First-principles data

| crystal | symmetry | method | crystallographic density D$_x$ [g/cm3] | energy relative to the most stable decomposition products [meV per atom] | E$_{coh}$ per atom [eV/atom] | electronic DOS g(E$_F$) [per eV per atom] |
|---|---|---|---|---|---|---|
| MnNbB | Cmcm | r²SCAN | 7.10 | 82 | 5.77 | 0.51 |